DFT results

We ran DFT (r2SCAN) on CoCu$_{4}$Pt$_{5}$ in P4/mmm, tetragonal and found that its states at Fermi level with spin-orbit coupling is 0.69 per eV per atom and its cohesive energy with spin-orbit coupling is 4.74 eV/atom.